Q: What does r2SCAN+DMFT at 600 K with a fixed double counting, paramagnetic, with an assumed rate for phonons give for Co2MnSn in Fm-3m (double counting: fixed, bands: r2scan, kelvin: 600) (remark: sensitive to the assumed scattering)?
A: The paramagnetic-state thermoelectric power at 600 K from dynamical mean-field theory is -33 uV/K.